First-principles data

r²SCAN+rVV10 gives GdYH2Br4 [#187] an average volume per atom of 22.3 Å³ per atom.